Relaxed structures from a DFT study of the gas-phase protolysis Co(acac)2 + H2O2 → Co(acac)(OOH) + Hacac; Hacac: acetylacetone (enol), acac: acetylacetonate

They can include metastable forms and fragments. Learned potentials proposed many of the starting structures.

A free molecule (5 C, 1 Co, 8 H and 4 O atoms, quartet), relaxed in ωB97X-D3(BJ):
18
pbc="F F F"
Co -0.536 1.041 -1.723
C 2.731 0.377 0.853
H 3.014 1.435 0.968
H 3.426 -0.068 0.124
H 2.83 -0.137 1.817
C 1.33 0.305 0.297
O 1.162 0.888 -0.824
C 0.331 -0.38 1.016
H 0.62 -0.836 1.963
C -1.005 -0.537 0.604
C -1.965 -1.314 1.471
H -2.367 -2.158 0.889
H -2.815 -0.665 1.732
H -1.495 -1.692 2.388
O -1.504 -0.073 -0.475
O -1.206 2.142 -3.04
O -0.841 0.995 -3.884
H -1.708 0.676 -4.175

A free molecule (5 C, 1 Co, 8 H and 4 O atoms, doublet), relaxed in ωB97X-D3(BJ):
18
pbc="F F F"
Co -0.435 0.356 -1.969
C 0.1 -2.653 0.858
H 0.83 -3.245 0.284
H -0.881 -3.137 0.734
H 0.379 -2.655 1.919
C 0.038 -1.262 0.281
O -0.286 -1.206 -0.959
C 0.32 -0.152 1.082
H 0.584 -0.321 2.126
C 0.279 1.178 0.613
C 0.595 2.316 1.55
H -0.273 2.993 1.596
H 1.437 2.894 1.14
H 0.844 1.97 2.562
O -0.01 1.522 -0.574
O -0.757 1.407 -3.39
O -0.902 0.043 -3.865
H -1.861 -0.048 -3.989

The reactants' complex (10 C, 1 Co, 16 H and 6 O atoms, quartet), relaxed in ωB97X-D3(BJ):
33
pbc="F F F"
Co 0.457 0.398 0.108
C -0.867 3.986 1.893
H 0.062 4.566 1.783
H -1.73 4.636 1.701
H -0.902 3.621 2.931
C -0.812 2.8 0.96
O 0.172 2.013 1.146
C -1.822 2.642 -0.012
H -2.622 3.382 -0.018
C -1.906 1.608 -0.958
C -3.1 1.527 -1.873
H -2.756 1.437 -2.915
H -3.768 2.392 -1.776
H -3.658 0.608 -1.628
O -1.038 0.68 -1.119
C 4.206 -1.076 -1.151
H 4.838 -0.297 -0.698
H 4.101 -0.83 -2.218
H 4.694 -2.053 -1.045
C 2.843 -1.031 -0.504
O 2.238 0.086 -0.598
C 2.343 -2.189 0.129
H 2.967 -3.082 0.091
C 1.106 -2.306 0.783
C 0.672 -3.641 1.331
H 0.366 -3.523 2.381
H 1.457 -4.404 1.256
H -0.212 -3.973 0.762
O 0.267 -1.353 0.956
O -1.898 -2.018 -1.135
H -1.666 -1.116 -1.43
O -2.425 -1.752 0.168
H -1.605 -1.737 0.7
